Simulation summary

At the r2SCAN level, the (111) surface of Sc3InO (Pm-3m) (ending in O over Sc3In) shows a work function of 4.33 eV. At the r²SCAN with HSE06 band edges level, a missing Ge atom in ordered Sn$_{0.75}$Ge$_{0.25}$O$_{2}$ (Immm) (remark: further charges may be stable) shows a zero phonon line (electron capture at charge +1) of 1.63 eV, a relaxation energy (electron capture at charge +1) of 0.68 eV, a mean phonon energy (electron capture at charge +1) of 62 meV, a lower bound on the Huang Rhys factor (electron capture at charge +1) of 11.0, a classical barrier to nonradiative capture (electron capture at charge +1) of 0.34 eV and an emission peak if radiative (electron capture at charge +1) of 0.95 eV. At the DD-RSH-CAM level, Pb replacing Bi in pucherite (BiVO$_{4}$) shows a transition level above valence band (+1/-1) of 1.28 eV and a transition level below conduction band (+1/-1) of 3.22 eV. At the r2SCAN level, a (001) slab of TaCoSi (Pnma) (top layer Co, then Si) shows a work function of 4.49 eV. At the r²SCAN with HSE06 band edges level, Si replacing As in keutschite (AgCu$_{2}$AsS$_{4}$) (optimal growth conditions for forming the defect) shows a formation energy with Fermi level at valence band top (charge 0) of 0.65 eV and a formation energy with Fermi level at valence band top (charge -1) of 0.69 eV. According to HSE06, Sr on Hf's site next to a vacancy of O in monoclinic HfO2 (P21/c) (remark: the host may rearrange around Sr_Hf–v_O(+2); a lower state of Sr_Hf–v_O(+2) may be missing) has a metastable transition level above valence band (+2/+1) of 1.06 eV and a metastable transition level below conduction band (+2/+1) of 4.62 eV. According to r²SCAN+rVV10, a (001) slab of Ba$_{3}$Ge$_{2}$N$_{2}$ (P2$_{1}$/m) (top layer Ge, then Ba) has a work function of 2.21 eV. According to HSE06, a missing Se atom in AgAlSiSe$_{4}$ (I$\bar{4}$) has a transition level above valence band (+2/0) of 0.57 eV, a transition level below conduction band (+2/0) of 2.37 eV, a transition level above valence band (0/-1) of 1.83 eV, a transition level below conduction band (0/-1) of 1.10 eV, a transition level above valence band (-1/-2) of 2.47 eV and a transition level below conduction band (-1/-2) of 0.46 eV. According to r2SCAN, a (10$\bar{1}$1) slab of Ba$_{3}$Ho$_{4}$O$_{9}$ (R32) (top layer O, then O and Ba) (remark: 4f levels left out) has a filled surface states above valence top of 0.18 eV, an empty surface states below conduction bottom of 0.52 eV and a tensile surface stress averaged over directions of 0.7 N/m. According to HSE06, a (10$\bar{1}$) slab of BaSr$_{5}$Te$_{6}$ (C2/m) (top layer BaSr$_{5}$Te$_{6}$, then BaSr$_{5}$Te$_{6}$, from the bulk band edges) has an ionization potential of 4.85 eV. According to r2SCAN, a (102) slab of Mg$_{4}$(CN$_{2}$)N$_{2}$ (Pnma) (top layer N (out of MgCN$_{5}$), then C (out of MgC), Mg (out of MgC), Mg, MgN, MgCN$_{4}$ (out of MgCN$_{5}$) and 2 N) has a surface energy of 1.25 J/m2. At the r2SCAN level, a neutral missing B atom in wurtzite BP (P6$_{3}$mc) (in the boron-rich limit) shows a unrelaxed formation energy of 4.46 eV.